Simulation summary

compound; symmetry; case; method; remark; result
Ge4Se3S; P-1; Mg on Ge's site, an ordered alloy, on the 2i site with 1 S + 2 Se neighbours at a mean 2.53 Å, in the growth that favours it most, with chemical potentials relative to the elements of -2.93 eV for Mg and 0 eV for Ge; r²SCAN+rVV10 with HSE06 band edges; not checked against measurements; "defect formation energy at the valence band maximum (q = 0) 1.11 eV; defect formation energy at mid-gap 1.11 eV"
(-111) surface of monoclinic ZrO2, hydroxylated with 4.5 bridging OH per nm²; -; reaction O-H* + Ti(OiPr)4 → O-Ti(OiPr)3* + iPrOH (first ligand exchange), A_cell = 1.33 nm²; r²SCAN+rVV10; not checked against measurements; "final-state energy with the by-product desorbed, referenced to the isolated reactants -2.75 eV; reaction energy ΔE at the best site sampled, with reactants and products at infinite separation -2.83 eV; energy of the adsorbed products relative to the separated reactants, prior to desorption -2.70 eV; E_des of the gas-phase product -0.05 eV"